{"compound": "beta-CsCl", "method": "RPBE", "mean electronic relative permittivity": 2.209, "expt.": "CsCl (phase not stated): electronic permittivity = 2.6 (from n squared)"}
{"compound": "PdAg3", "space_group": "I4/mmm", "system": "-1.5% uniaxial strain along [001]", "method": "LDA", "volume [Å³ per atom]": 15}